FePt4 (I4/m), (110) surface, 8.7 Å film / r²SCAN / density of states within about 0.2 eV of the Fermi level: 0.963 states/eV per atom / spin polarisation near the Fermi level: -23.73 % / largest spin moment on one atom: 3.533 μB
Ca2C2At (C2/c), (010) slab, 4.2 Å thick layer / r²SCAN / mean distance to the nearest neighbour: 2.091 Å / distance between the film's outermost nuclei: 3.815 Å / shortest distance between two atoms: 1.277 Å
MnPbMg2O6 (R3), lithium-for-magnesium substitution (LiMg) (site 1 of 2), site fraction 1/8 / r²SCAN / substitution energy: 3.7 eV
Sr2HfZrO6 (P4/m) / SevenNet-0 (machine-learned potential) / shear modulus (Hill average): 91.18 GPa / Young's modulus (Hill average): 228.0 GPa / highest zone-centre vibration of the computed cell: 755.3 cm⁻¹ / Poisson's ratio (Hill average): 0.250 / longitudinal speed of sound in a polycrystal: 6.574 km/s / transverse speed of sound in a polycrystal: 3.795 km/s
Ga8As5N3 (I4/mmm) / r²SCAN / energy of formation: 0.3 eV per atom
PtBa2 (R-3m) / SevenNet-l3i5 (machine-learned potential) (remark: without LO-TO splitting) / top optical phonon: 93 cm⁻¹
HfTiSSe3 (Pm) / r²SCAN+D3(BJ) / lattice constant a: 6.054 Å / lattice constant b: 3.619 Å / lattice constant c: 6.265 Å / density: 5.992 g/cm³ / mean distance to the nearest neighbour: 2.520 Å / β of the conventional cell: 90.08 °
In2SSeTe (Cm), ultrathin sheet, 2 layers thick / rVV10 / cleavage energy: 0.3 J/m²
Al3Ga2P5 (C2), germanium-for-aluminum substitution (GeAl) (site 2 of 2), site fraction 1/9 / PBEsol+D3(BJ) (remark: doubtful: it includes the strain energy of another functional's geometry) / substitution energy: 1.8 eV
MgGa2 (I4/mmm), Zn substituting for Mg, 1 in 9 / PBEsol / density of states within about 0.4 eV of the Fermi level: 0.388 states/eV per atom
Sr3Au4Al2 (C2/m), Pt substituting for Au (3-fold site), 1 in 12 / HSE06 / density of states within about 0.4 eV of the Fermi level: 0.453 states/eV per atom
Al2Ga4PAs5 (R3), neutral gallium on the phosphorus site (GaP), 48-atom supercell, elemental reference states / r²SCAN / defect formation energy: 2.6 eV
NiSrGe2 (R-3m), (11-20) slab, 6.0 Å thick layer / HSE06 (remark: doubtful: it includes the strain energy of another functional's geometry) / surface energy: 0.9 J/m²
TaTiN (P3m1), phosphorus-for-nitrogen substitution (PN), site fraction 1/9 / r²SCAN+D3(BJ)-ATM / density of states within about 0.4 eV of the Fermi level: 0.320 states/eV per atom
AgTi2Zr3 (P4/mmm), (110) slab, 8.7 Å thick layer / PBEsol / density of states within about 0.2 eV of the Fermi level: 1.490 states/eV per atom
ZnPd3Y2Si4 (P-4m2), cobalt-for-palladium substitution (CoPd) (4-fold site), site fraction 1/12 / SevenNet-0 (machine-learned potential) / substitution energy: 0.7 eV